DFT results

orthorhombic Si2TaZr3(110) surface in Fmm2, 11.3 Å thick film
functional: DFT (r2SCAN)
surface energy: 2.3 J/m2

tetragonal FeMgPd6 in P4/mmm
functional: SevenNet-l3i5 (machine-learned potential)
volume: 15 Å³/atom

hexagonal AlGdNi(10-10) surface in P-62m, 17.7 Å thick film
functional: HISS
density of states within about 0.2 eV of the Fermi level: 0.495 states/eV per atom
spin polarisation near the Fermi level: 19.02 %
largest spin moment on one atom: 7.277 μB

monoclinic ordered Ga0.6Al0.4Sb(100) surface in C2, 14.5 Å thick film
functional: DFT (PBEsol)
ionization energy: 4.8 eV

orthorhombic Ag3Pd in Pmmn
functional: r²SCAN+rVV10
density of states within about 0.4 eV of the Fermi level: 0.256 states/eV per atom

tetragonal CuTaZn2(110) surface in P4mm, 7.9 Å thick film
functional: DFT (PBEsol)
theoretical band gap: 0.0 eV

tetragonal Au3GeMg4 in P4/mmm, neutral V_Au (next to 6 Au and 8 Mg), 32-atom supercell, referenced to the pure elements
functional: TM
remark: doubtful: it includes the strain energy of another functional's geometry
defect formation energy: 1.2 eV

cubic AlLa2Mg(110) surface in Fm-3m, 10.8 Å thick film
functional: r²SCAN+SOC
work function: 3.0 eV

In5GaTeSe5 in Cm, sheet, 1 layer
functional: TASK
remark: doubtful
ionization energy: 6.0 eV

HfZr3Se8 in R-3m, sheet, 2 layers
functional: rVV10
cleavage energy: 0.4 J/m2

monoclinic In2O3(001) surface in C2/m, 19.8 Å thick film
functional: DFT (PBEsol)
electron affinity: 5.8 eV
experiment: In2O3 (Ia-3): electron affinity 4.5 eV

tetragonal NPtScTi2(100) surface in I4/mcm, 8.5 Å thick film
functional: hybrid DFT (HSE06)
theoretical band gap: 0.0 eV